Computed values

isolated In adatom at a close-packed step edge of Pt(100) | transition-state theory on RPBE with r2SCAN+rVV10's prefactor (remark: the same calculation in r2SCAN+rVV10 missed its lab check on barriers) | rate constant k(25 °C) per path for hops along the step's lower edge 9.9e+06 s⁻¹ | rate constant k(100 °C) per path for hops along the step's lower edge 1.3e+08 s⁻¹ | rate constant k(250 °C) per path for hops along the step's lower edge 2.3e+09 s⁻¹ | rate constant k(400 °C) per path for hops along the step's lower edge 1.1e+10 s⁻¹
a single Cu adatom at an A step (with a square microfacet) of Mg(0001) | transition-state theory on PBEsol with r2SCAN+rVV10's prefactor (remark: the same calculation in r2SCAN+rVV10 missed its lab check on barriers; the adatom is metastable, as it's lower once it enters or rearranges the surface) | rate constant k(25 °C) per path for hops along the step's lower edge 3600 s⁻¹ | rate constant k(100 °C) per path for hops along the step's lower edge 230000 s⁻¹ | rate constant k(250 °C) per path for hops along the step's lower edge 2.7e+07 s⁻¹ | rate constant k(400 °C) per path for hops along the step's lower edge 3.7e+08 s⁻¹